amorphous phase of In-Ga-Zn-O with 2:1:2 cation stoichiometry, 28 In atoms, sample 6, generated by quenching, no defect introduced | r²SCAN (remark: not checked against measurements; a learned potential made the glass) | std dev of initial-state ΔBE(In 1s) over atomic sites: 0.32 eV | lowest In 1s core-electron binding energy (CEBE) shift from the site average in the initial-state picture: -0.73 eV | highest In 1s binding energy shift from the atoms' average in the initial-state approximation: 0.47 eV
solid Cr(C14H16)(CO)3 (C14H16 has SMILES C=C(C)CC1=C(C)Cc2ccccc21), crystalline molecular solid, P21/c symmetry, primitive-cell Z = 4 | rev-vdW-DF2 (remark: this method missed its lab check on differences between like compounds; this functional's sublimation energies depend on the pseudopotentials) | energy of sublimation in the static-lattice approximation: 131.4 kJ mol⁻¹ | heat of sublimation at 298 K (approximated as static energy − 2RT): 126.4 kJ mol⁻¹ | cohesive energy of the crystal relative to unrelaxed molecules: 138.5 kJ mol⁻¹ | molecular relaxation energy (gas-phase minimum minus isolated molecule at its crystal geometry): -7.1 kJ mol⁻¹
single adsorbed manganese atom on (111)-oriented aluminum strained 1.5% in biaxial tension | transition-state theory on r²SCAN+rVV10 (remark: not checked against measurements; only a scale, as the barrier is under 3 kT) | k_hop per path along the easiest direction (T = 25 °C): 4.2e+11 s⁻¹ | k_hop per path along the easiest direction (T = 100 °C): 6e+11 s⁻¹ | k_hop per path along the easiest direction (T = 250 °C): 8.8e+11 s⁻¹ | k_hop per path along the easiest direction (T = 400 °C): 1.1e+12 s⁻¹
4H-carborundum, Cd-for-Si substitution, 4H polytype, charge +1, spin 3/2, on the hexagonal site of Si, about C3v symmetry, nucleus: Si with 4 C at 1.86 to 1.88 Å, 1.86 Å from the atom with the most spin, mean of 3 alike, the higher in isotropic coupling's size of 2 such | r²SCAN on HSE06 geometries | spin density integrated over the atom's Voronoi cell: 0.005 electrons
interstitial H in amorphous In2O3 (in cells of 150 atoms) | HISS (remark: a learned potential made the glass; not checked against measurements) | standard deviation of ε(+1/-1) across sites (hydride only for q = -1): 0.22 eV
gaseous Y(allyl)3, name: tris(allyl)yttrium | binary-encounter-Bethe (BEB) theory on Hartree-Fock orbitals with an ωB97M-V threshold (remark: not checked against measurements) | total EI cross section (50 eV): 25.7 Å² | total EI cross section (70 eV): 26.9 Å² | total EI cross section (100 eV): 25.9 Å² | total EI cross section (200 eV): 20.3 Å² | total EI cross section (500 eV): 11.8 Å² | total EI cross section (1000 eV): 7.11 Å²
cubic trinickel aluminide (space group Pm-3m, No. 221), randomly distributed Al_Ni substitutional defects, defect concentration 12.0 per 100 sites overall, 16% on the Ni sublattice, FM starting configuration, frozen lattice, orientationally averaged, 1/ρ = 1/ρ_↑ + 1/ρ_↓ | PBEsol + Kubo-Greenwood (remark: spin-orbit coupling, which is left out, would probably raise it; any ferromagnetism of this host is weak, and may not be real) | electrical resistivity in the T → 0 limit: 143 μΩ·cm | ratio of residual resistivity ρ0 to defect content: 12 μΩ cm per % of sites
AlN(10-10) slab whose top Al atoms each carry one NH2 and whose top N atoms each carry one H, reaction N-AlMeCl* + H → N-AlCl* + CH4 (ligand's removal by a hydrogen atom; following N-H* + AlMe2Cl → N-AlMeCl* + CH4; the grafted Al is bonded to one N and one NH2 of the surface), 0.93 nm² supercell | rev-vdW-DF2//r²SCAN+rVV10 (remark: not checked against measurements) | ΔE‡ relative to the adsorbed reactants: 0.64 eV | ETS relative to the separated reactants: 0.51 eV | reverse barrier from the adsorbed products: 2.07 eV | overall Ea (max. rise from any state to a later state, incl. desorption): 0.64 eV
Pt-for-Si substitution near the Si3N4/Si(001) interface, at a depth of 3.9 Å in the Si from interface 1 | HSE06 (remark: one site in one model; shallow levels aren't counted) | stable charge state at the Si VBM: 1 e | q at EF = E_CBM of Si: -1 e
HF-mediated Si–N bond cleavage in the Si(OH)3-NHSiH3 cluster model of SiN_x in water, 6 additional explicit water molecules, 1 M etchant, associative mechanism | r²SCAN-D4/SMD//B3LYP-D4 (remark: this method missed its lab check) | free energy of the pre-reaction complex with respect to the isolated reactants at 25 °C: 7.7 kJ mol⁻¹ | ΔG_TS1 relative to the sum of the isolated reactants (Si–F bond making, T = 25 °C): 41.2 kJ mol⁻¹ | Gibbs free energy of the intermediate (adduct) relative to the separated reactants at 25 °C: -12.6 kJ mol⁻¹ | Gibbs free energy change ΔG on going from the separated reactants to the second TS (Si–N scission) at 25 °C: -9.6 kJ mol⁻¹ | ΔG of the product complex vs. separated reactants (25 °C): -39.9 kJ mol⁻¹
gas-phase abstraction Ir(acac)3 + H → Ir(CH3C(O)CHC(CH2)O)(acac)2 + H2, acac: acetylacetonate | ωB97X-D3(BJ) | 298 K reaction entropy at 1 bar: 26.8 J/(mol K) | ZPE contribution to the enthalpy of reaction: -8.5 kJ mol⁻¹
a-In-Zn-O (cation ratio In:Zn = 1:2), Zn atom (bonded to 4 O; 2.87 Å from the defect) at interstitial H (charge +1; as a hydroxyl; nearest metals Zn at 2.5 Å, Zn at 2.6 Å, Zn at 2.6 Å, Zn at 2.7 Å and Zn at 2.9 Å) | r²SCAN (remark: such values missed their lab check; a learned potential made the glass) | C_Q(⁶⁷Zn): -20.3 MHz | quadrupole asymmetry parameter η: 0.32
selenium-doped c-BN (F-43m) (Se on 6.25% of N sites, 5.3×10²¹ Se atoms per cm³), periodic dopants in charge state q = 0, undoped lattice parameters from r2SCAN, w/o SOC | r²SCAN (remark: not checked against measurements) | number of free electrons per dopant atom: 1
CH4 adsorbed on Al/Cu-terminated θ-CuAl2(101) | rev-vdW-DF2 (remark: this method missed its lab check) | adsorption energy (negative values indicate binding): -0.12 eV
Ti(cyclo[CCHCHCHCH])Cl3 adsorbed on Si/Ti-terminated C54-TiSi2(131) (axes a < b < c) | RPBE//rev-vdW-DF2 (remark: the same calculation in rev-vdW-DF2 missed its lab check; an adsorbate's ring lies on the surface, and has nearly left its metal; close to its periodic image, so may depend on the cell's size; some starts fell apart, so it may be short-lived) | formation energy w.r.t. Ti(s) + CH4(g) + HCl(g) + H2(g): 1.65 eV
bare Mo(110) slab, N atom (bonded to 2 C and Hf, and to Mo of the surface; one of 3 alike) of intact adsorbed Hf(NEt2)4, coverage 0.65 × 10¹⁴ cm⁻² | r²SCAN+rVV10 | interatomic distance between bonded N and C atoms: 1.48 angstrom | interatomic distance between bonded N and Hf atoms: 2.21 angstrom | N(adsorbate)-Mo(surface) bond distance: 2.41 angstrom | height above the topmost non-hydrogen atom of the adsorbate-free surface: 2.5 angstrom
amorphous phase of In-Ga-Zn-O with 3:1:1 cation stoichiometry, In atom (bonded to 5 O; 2.79 Å from the defect) at interstitial H (charge -1; as a hydroxyl; nearest metals In at 2.7 Å, In at 2.7 Å, In at 2.7 Å, In at 2.8 Å and Ga at 3.1 Å) | r²SCAN (remark: not checked against measurements; a learned potential made the glass; metals trap two of the electrons, and in HSE06 such forms are almost never as stable as charge +1; includes a lasting rearrangement of the glass; without the cell's charged background, about 0.2 eV higher per unit of positive charge; with the core hole its sign may differ) | ΔEB(In 1s, initial state) with respect to the pristine-film In average: 0.24 eV | change in the atom's initial-state In 1s binding energy on introducing the defect: 0.23 eV
the gas-phase protolysis Ta(CH3O)I4 + CH3OH → Ta(CH3O)2I3 + HI | ωB97M-V//ωB97X-D3(BJ) | Eckart-barrier tunneling enhancement factor at the highest saddle point at 100 °C: 1 | Eckart-barrier tunneling enhancement factor at the highest saddle point at 200 °C: 1 | Eckart-barrier tunneling enhancement factor at the highest saddle point at 300 °C: 1 | Eckart-barrier tunneling enhancement factor at the highest saddle point at 400 °C: 1
RhF6(a) → RhF5(a) + F(a) on the Rh(111) surface with a preadsorbed aluminum density of 11.9 atoms/nm², surface cell area 1.01 nm² | RPBE//rev-vdW-DF2 (remark: the search may have missed a lower arrangement of the layer; further bonds break past the saddle) | ETS − E(gas-phase reactant): -7.51 eV | transition-state destabilisation relative to the clean surface, both energies referenced to the gas (positive = less stable): -5.22 eV
monoclinic hafnium dioxide, Ca–S defect pair (Ca_{Hf}–S_{O}), charge +1, spin 1/2, on the O site with 3 Hf at a mean 2.08 Å, about C1 symmetry, nucleus: O with 1 S at 1.64 Å, 2 Hf at 2.19 to 2.26 Å and 1 Ca at 2.38 Å, 1.64 Å from the atom with the most spin | r²SCAN on HSE06 geometries (remark: this charge is never the stable one; in a test radical the isotropic part was over 25% off the all-electron value) | ¹⁷O A_iso: -29.9 MHz | uniaxial hyperfine constant b of the oxygen-17 nucleus (A∥ = a + 2b): -25.8 MHz
2H-molybdenum(IV) sulfide (space group P6_3/mmc, No. 194), N–Ti defect pair (N_{S}–Ti_{Mo}), 2H polytype, at the measured lattice, charge -1, atom: Mo with 1 N at 1.98 Å and 5 S at 2.40 to 2.43 Å, 2.0 Å from the defect | PBEsol ΔSCF on r²SCAN geometries (remark: such values missed their lab check, which had only other elements) | Mo 3d core-level shift relative to the perfect crystal: -0.48 eV
bare β-Ga2O3(010), surface Ga atom (bonded to 3 O, and to O of the adsorbate; 0.1 Å below the adsorbate-free surface's top heavy atom) beside the adsorbed product of the step H2O → OH* + H* (H2O dissociates at a bond to H), coverage 0.73 per nm² | HSE06 ΔSCF on r²SCAN+rVV10 geometries (remark: its lab check passed, but had no case like this; the surface is metastable, as it has a lower form; its calibration, in a metal, may not carry over; the product may have lower forms) | EB(Ga 2p3/2) (adsorbate-free surface E_vac = 0, calibrated to one experimental line): 1123.98 eV
beta-trisilicon tetranitride, B–Si defect pair (B_{Si}–Si_{N}), N site type: 3 × Si at mean 1.74 Å, spin polarization 1 μB at q = -1 and 0 μB at q = -2, metastable minimum used for q = -1 | HISS (remark: one charge is never the lowest (negative U); the same atoms are lower as another defect; such values missed their lab check) | Franck–Condon energy EFC in final charge state -1, from the ground-state geometry of initial charge state -2: 0.97 eV | Huang–Rhys factor in charge state -1, starting from the geometry of charge state -2: 26 | 1D effective phonon energy ħΩ, charge -1, -1/-2 CCD: 31 meV | Franck–Condon energy EFC in final charge state -2, from the ground-state geometry of initial charge state -1: 0.96 eV | Huang–Rhys factor in charge state -2, starting from the geometry of charge state -1: 24 | 1D effective phonon energy ħΩ, charge -2, -1/-2 CCD: 33 meV
the aqueous cleavage of the Zr-O bond of Zr(OH)3-OZr(OH)3 (a cluster model of ZrO2) by H2O2 (keeping its O-O bond), 3 further explicit waters, etchant at 1 mol/L, an alternative to the lowest path found, a path on which the metal first binds the new group | ωB97M-V/C-PCM//B3LYP-D4 (remark: this method missed its lab check; the metal has fewer neighbors than in many solids, so may react far more easily than its film; the metal may hold too few waters; ωB97M-V's barriers on metals are below measured ones; forms with a further bridge, which can be much lower, were left out) | overall free-energy barrier ΔG‡ (25 °C, largest climb from the reactants or any earlier minimum): 69.4 kJ mol⁻¹